Calculated properties

RhNi3 (Pm-3m), (111) surface, 4.1 Å film by r²SCAN+rVV10 => surface energy 2.32 J/m2